First-principles data

compound & symmetry & theory & formation energy [eV per atom] \\
\hline
MgSc4Y5 & P2/m & r2SCAN & 0.0 \\
Y2Rh2Zn15 & R-3m & r2SCAN & -0.4 \\
KHg(CN)2Cl·H2O & Pnma & r2SCAN+rVV10 & -0.5 \\
In2LaY3 & Pmc2_1 & r2SCAN & -0.5 \\
Sn4Se3S2 & C2/m & r2SCAN+rVV10 & -0.4 \\
LuTa7O19 & P-6c2 & r2SCAN & -3.2 \\
La3NiGa3Sn2 & P-62m & r2SCAN & -0.7 \\
O6Sr3Ti2 & Immm & r2SCAN+U & -3.2 \\
O12P4Sn & C2/c & r2SCAN & -2.2 \\
BrCs2I5Ti & I4mm & r2SCAN+rVV10 & -1.4 \\
C4H12O14P2Zn & P-1 & r2SCAN+rVV10 & -1.3 \\
Bi2F8Sn & C2/m & r2SCAN & -2.5 \\